Calculated properties

1. rutile TiO2 (P42/mnm), +3% biaxial strain in the (110) plane: GFN1-xTB (tight binding) calculated band-gap energy 1.43 eV [lab value: unstrained TiO2 (rutile, P42/mnm): band gap 3.05 eV (crystalline)]
2. SnZnTiTe4 (R3m): vdW-DF-C09 magnetic moment 0.03 μ_B/atom
3. Cs2Tl2I3Cl3 (R3m), -0.5% biaxial strain in the (0001) plane: HSE06@PBE calculated direct band gap 1.623 eV
4. ZnBiAlS4 (I-4): HSE06@PBE calculated direct band gap 2.462 eV
5. hcp magnesium, pressurized to 4 GPa: SCAN (remark: without LO-TO splitting) highest optical phonon frequency at Γ 292 cm^-1 [lab value: Mg (hcp, P63/mmc) at ambient pressure: highest zone-centre phonon 7.23 THz (290 K, Γ3+ mode, from force-constant fit to measured phonon data)]
6. ZrPtS4 (#12): DFT-LDA (remark: doubtful) hole conductivity effective mass (directional harmonic mean) 0.664 m_e
7. Li3In2 (#166): optB88-vdW calculated band-gap energy 0.00 eV
8. Zn2HfSnO6 (#146), applied [0001]–[11-20] shear of +1.5%: SevenNet-l3i5 (machine-learned potential) total energy per atom referenced to zero strain 0.547 meV atom⁻¹, shear stress 0.987 GPa